First-principles data

r2SCAN meta-GGA predicts that orthorhombic Mo8OsSc15O48 (Fmm2, No. 42) (remark: the magnetic order is undecided) has a net magnetic moment μ of 0.01 μ_B/atom.